Simulation summary

formula; symmetry; method; calculated energy gap [eV]
monoclinic CuAs₃O₈; C2/m; DFT-PBEsol; 0.00